DFT results

crystal & symmetry & functional & remark & formation energy [eV per atom] & experimental value \\
\hline
Ca4Ni4Cd & C2/m & GGA-PBEsol & - & -0.15 & - \\
rhombohedral PbHg2BeTe4 & R3m, No. 160 & GGA-PBEsol & - & -0.10 & - \\
tetragonal Y2ZrIr3 & P4/mmm, No. 123 & GGA-PBEsol & - & -0.79 & - \\
MnFe3PtCo & Pmm2 & GGA-PBEsol & doubtful & -0.03 & - \\
tetragonal Au4MnTe4 & I-42m, No. 121 & AM05 & doubtful: it includes the strain energy of another functional's geometry & 0.04 & - \\
rhombohedral Mo2SnC & R3m, No. 160 & optB88-vdW & doubtful: it includes the strain energy of another functional's geometry & 0.02 & - \\
orthorhombic NiPdSn8 & C222, No. 21 & GGA-PBEsol & - & -0.23 & - \\
trigonal W2TiS2Se2Te2 & P3m1, No. 156 & rev-vdW-DF2 & - & -0.61 & - \\
tetragonal ScAsSb & P4/nmm, No. 129 & TM & - & -0.64 & - \\
trigonal Zr3TiC2Sn2 & P3m1, No. 156 & r²SCAN & - & -0.87 & - \\
triclinic Ba8Cu3Au3Zn2 & P1, No. 1 & r2SCAN+SOC & doubtful: it includes the strain energy of another functional's geometry & -0.33 & - \\
Zr2Nb5 & I4/mmm & SevenNet-0 (machine-learned potential) & - & 0.05 & - \\
rhombohedral MgLa2SiO6 & R-3, No. 148 & SevenNet-0 (machine-learned potential) & - & -3.17 & - \\
monoclinic Zr4Si5Ge3 & Cm, No. 8 & r²SCAN & - & -0.64 & - \\
hexagonal TiTe2 & P6_3/mmc, No. 194 & HSE06+D3(BJ) & doubtful: it includes the strain energy of another functional's geometry & -0.69 & TiTe2 (P-3m1): formation enthalpy = -50.9 kcal/mol \\
orthorhombic Mg2La3In & Cmmm, No. 65 & GGA-PBEsol & - & -0.25 & - \\
orthorhombic SrCo2B2 & Fddd, No. 70 & PET-OMat-S (machine-learned potential) & - & -0.21 & - \\
trigonal Al3LuSc2O9 & P3m1, No. 156 & HSE06 & - & -3.14 & - \\
cubic HgTe & F-43m, No. 216 & r2SCAN-L & - & -0.12 & formation enthalpy = -7.6 kcal/mol (298 K) \\
tetragonal Ti2FePt & P4/mmm, No. 123 & SevenNet-l3i5 (machine-learned potential) & doubtful: it relaxed to a cell whose proportions differ from the given one's by over 8% & -0.68 & - \\
rhombohedral Co4Fe & R-3m, No. 166 & HSE06 & doubtful: it includes the strain energy of another functional's geometry & -0.08 & - \\
C2H6Cl5TaS & Cmc21 & SevenNet-0+D3(BJ) (machine-learned potential) & - & -0.78 & - \\
cubic Ti7InN2 & Fm-3m, No. 225 & GGA-PBEsol & - & -0.91 & - \\
orthorhombic KNaNb2Se6 & Cmm2, No. 35 & GAM & doubtful: it relaxed to a cell whose proportions differ from the given one's by over 8% & -0.54 & - \\